First-principles data

PtIn2 (I4/mcm) | MACE-MPA-0 (machine-learned potential) | single-crystal elastic constant C44: 23.08 GPa | Poisson's ratio (Voigt–Reuss–Hill average): 0.337 | v_L (polycrystal): 3.400 km s⁻¹ | S-wave velocity of the polycrystalline material: 1.686 km s⁻¹ | Debye characteristic temperature from elastic data: 204.2 K
ZrW3Si2 (Fmm2), on the lattice of ZrTa3Si2 | DFT (r2SCAN) | mean nearest-neighbour distance: 2.631 Å | average of the 15 shortest interatomic distances from the W site: 3.062 Å
Bi2SbS2 (C2/m), +4.5% biaxial strain in the (001) plane, other dimensions held | CHGNet 0.3.0 (machine-learned potential) | strain energy: 9.665 meV/atom | mean biaxial stress (tension positive): 1.042 GPa
SrCaMg4O6 (C2/m), +1.5% biaxial strain in the (001) plane | DFT (r2SCAN) | strain energy: 4.424 meV/atom | mean biaxial stress (tension positive): 4.159 GPa
H3PO4 (Cm), at 2 GPa | HSE06+D3 | computed energy gap: 7.96 eV
CaGe2 (P42/mnm) | DFT (r2SCAN) | E_f: 0.05 eV atom⁻¹
TiMoReS6 (Cm) | rev-vdW-DF2 | E_f: -1.04 eV atom⁻¹
In2Au4SbP (I4/mmm) | AM05 (remark: doubtful) | near-Fermi-level density of states (DOS, window half-width ≈ 0.2 eV): 0.457 states/eV per atom